Simulation summary

the (100) SrIr2Si2 surface [P4/nmm] (4.1 Å film) was studied in SCAN+rVV10, where its work function φ equals 3.7 eV.